First-principles data

compound & space group & system & method & result \\
\hline
Y2SiSe & I41/amd & - & r²SCAN & volume 25 Å³ per atom \\
δ-Gd$_2$Si$_2$O$_7$ & Pnma & - & r2SCAN, with HSE06's ε∞ & static dielectric constant 10 \\
monoclinic Y$_2$PdGe & P2$_1$/m & - & r²SCAN & bulk modulus 86 GPa \\
sulvanite-type Cu$_3$VTe$_4$ & - & - & HSE06 & calculated least direct gap 1.35 eV; calculated band gap with spin-orbit coupling 1.05 eV \\
tetragonal K$_3$NaSn$_3$Se$_8$ & P4/nbm & - & r2SCAN+rVV10, calibrated & isomer shift of ¹¹⁹Sn 1.60 mm/s \\
defect chalcopyrite CdAl$_2$Te$_4$ & I$\bar{4}$ & - & PBEsol, with HSE06's band energies & acoustic phonons' share of the electrons' resistance, to the nearest 5% 5 %; momentum relaxation time of electrons 57 fs; electron mobility from full matrix elements, along the best axis 520 cm²/(V s); size of the Seebeck coefficient with 10¹⁸ electrons per cm³, by that model 280 μV/K; electrons' density-of-states mass on HSE06's bands 0.24 mₑ; electron mobility in the basal plane, where the crystal is tetragonal, trigonal or hexagonal 520 cm²/(V s) \\
monoclinic SrGa$_2$Ge$_2$O$_8$ & P2$_1$/c & - & HSE06 & net magnetic moment 0.0 μB per atom \\
cubic PtGeTe & P2$_1$3 & temperature: 300, mass of: Ge, mass: 118.7 & Boltzmann equation in the hybrid HSE06, with Ge's mass set to 118.7 & share of the lattice thermal conductivity that is tunnelling between modes at 300 K by the Boltzmann equation in HSE06, with one element's mass changed 0.52 %; share of the heat-carrying phonons' scattering that is by four-phonon collisions at 300 K by the Boltzmann equation in HSE06, with one element's mass changed 3.6 %; free path beyond which half of the heat is carried at 300 K by the Boltzmann equation in HSE06, with one element's mass changed 123.5 nm; lattice thermal conductivity along a at 300 K by the Boltzmann equation in HSE06, with one element's mass changed 15.53 W/(m K); lattice thermal conductivity along b at 300 K by the Boltzmann equation in HSE06, with one element's mass changed 15.53 W/(m K); lattice thermal conductivity along c at 300 K by the Boltzmann equation in HSE06, with one element's mass changed 15.53 W/(m K) \\
monoclinic GaCrO$_3$ & C2/c & - & r2SCAN+U with the gap of HSE06, with independent particles & film's extinction coefficient k at 248 nm 0.10; film's refractive index n at 248 nm 2.35 \\
cubic Pr$_{12}$MgNi$_6$(111) surface & Im$\bar{3}$ & no spin & r²SCAN & work function 3.0 eV \\
orthorhombic RaPtS$_2$ & Cmcm & - & r2SCAN+U & formation energy -1.4 eV per atom \\
chalcopyrite CdSiAs$_2$ & - & - & HSEsol & net magnetic moment 0.0 μB per atom \\